At the DFT (PBEsol) level, VRh2Ga intermetallic [P4/mmm] shows a DOS near EF (about ±0.2 eV) of 0.649 states/eV per atom, an average Fermi velocity of 4.568 10⁵ m/s, a modulus of rigidity (Hill average) of 107.7 GPa, a Hill Young's modulus EH of 280.3 GPa, an elastic constant C11 of 415.6 GPa and an elastic constant C12 of 110.7 GPa. According to r2SCAN+SOC, Mn2AlSi2 (manganese aluminum silicide) [P-3m1] (remark: not the ground state) has a DOS near EF (about ±0.2 eV) of 0.367 states/eV per atom, a maximum atom-resolved spin moment of 2.377 μB and a maximum on-site orbital magnetic moment (absolute value) of 0.021 μB. At the r2SCAN+SOC level, TaNbMoP3 [R3] shows a DOS near EF (about ±0.2 eV) of 0.418 states/eV per atom. At the DFT (r2SCAN) level, Pd5SiAs [P4/mmm] shows a DOS near EF (about ±0.2 eV) of 0.456 states/eV per atom, a modulus of rigidity (Hill average) of 44.46 GPa, a Hill Young's modulus EH of 122.9 GPa, an elastic constant C11 of 213.3 GPa, an elastic constant C12 of 158.5 GPa and an elastic constant C13 of 151.3 GPa. At the PBEsol+SOC level, Sc3RhAl3Sn2 [P-62m] shows a DOS near EF (about ±0.2 eV) of 0.341 states/eV per atom. According to LDA (VWN), TiCo5 intermetallic [Cmmm] (on the lattice of TiIr5) (remark: doubtful) has a DOS near EF (about ±0.2 eV) of 1.300 states/eV per atom, a degree of spin polarisation around EF of -66.73 % and a maximum atom-resolved spin moment of 1.661 μB. At the DFT (r2SCAN) level, Y4Rh3Pd intermetallic [P4/mmm] shows a DOS near EF (about ±0.2 eV) of 0.514 states/eV per atom. At the DFT (PBEsol) level, Nb2Tl intermetallic [I4/mmm] shows a DOS near EF (about ±0.2 eV) of 0.831 states/eV per atom and an average Fermi velocity of 3.398 10⁵ m/s. According to TM, YPdAs [P63mc] has a DOS near EF (about ±0.2 eV) of 0.215 states/eV per atom. At the WC level, A15 V3Ge [Pm-3n] (+2.4% uniaxial strain along [110]) shows a DOS near EF (about ±0.2 eV) of 1.495 states/eV per atom. At the AM05 level, MoRh2Zn intermetallic [P4/mmm] shows a DOS near EF (about ±0.2 eV) of 0.594 states/eV per atom and an average Fermi velocity of 5.472 10⁵ m/s. According to DFT (r2SCAN), Mg2La2Pd [I4/mmm] (-1.5% biaxial strain in the (001) plane) has a DOS near EF (about ±0.2 eV) of 0.774 states/eV per atom and an average of the two in-plane principal stresses (tension taken as positive) of -0.885 GPa. At the DFT (r2SCAN) level, Hf2TiMnAl3 intermetallic [P6mm] (+2% uniaxial strain along [11-20], other dimensions held) (remark: doubtful) shows a DOS near EF (about ±0.2 eV) of 0.452 states/eV per atom, a degree of spin polarisation around EF of 36.55 %, a maximum atom-resolved spin moment of 3.466 μB, an elastic strain energy of 4.117 meV atom⁻¹ and an axial stress under uniaxial loading (tensile positive) of 3.723 GPa. At the LDA+SOC level, NbRu4Mo [P-6m2] (on the lattice of NbW4Mo) (remark: doubtful: the average over energy may be far from the value at the Fermi level itself, and can even change the other way) shows a DOS near EF (about ±0.2 eV) of 0.602 states/eV per atom. At the DFT (PBEsol) level, CrCu3 intermetallic [Pm-3m] (remark: not the ground state) shows a DOS near EF (about ±0.2 eV) of 0.626 states/eV per atom, an average Fermi velocity of 3.896 10⁵ m/s, a degree of spin polarisation around EF of -0.47 % and a maximum atom-resolved spin moment of 3.340 μB. According to DFT (r2SCAN), LaPd2 [Fd-3m] has a DOS near EF (about ±0.2 eV) of 0.464 states/eV per atom.